Calculations on a pair of neutral Mg and Te atoms in vacuum (lowest state found, referenced to the free atoms) with scalar-relativistic ωB97M-V (remark: not checked against measurements) yield an interaction energy (2 Å apart) of 0.576 eV, an interaction energy (2.2 Å apart) of -0.829 eV and an interaction energy (2.4 Å apart) of -1.242 eV.